{"compound": "Al3Sc", "space_group": "#221", "system": "L1_2, 2 GPa constant triaxial tension, additional tensile load along [100], other stress components relaxed, stress and strain referenced to the state under hydrostatic tension", "method": "r2SCAN", "remark": "past the first instability in r2SCAN", "strain enthalpy at 12.5% tensile strain [meV atom⁻¹]": 115.1, "strain enthalpy at 15% tensile strain [meV atom⁻¹]": 152.3, "strain enthalpy at 17.5% tensile strain [meV atom⁻¹]": 191.1, "strain enthalpy at 20% tensile strain [meV atom⁻¹]": 231.7, "strain enthalpy at 22.5% tensile strain [meV atom⁻¹]": 274.1, "strain enthalpy at 25% tensile strain [meV atom⁻¹]": 317.8}